Crystal	Symmetry	Theory	Largest site-resolved magnetic moment [Bohr magnetons]	Js [T]	Absolute value of the spin polarization at EF [%]
Nb2Cr4C3	No. 11	DFT (r2SCAN)	2.79	0.00	0.00